Cr4Al11 (#2), +1.2% uniaxial strain along [100]; PBEsol; volume per atom: 14.5 Å3/atom
Mg2Ta2O7 (#227); SCAN; volume per atom: 11.9 Å3/atom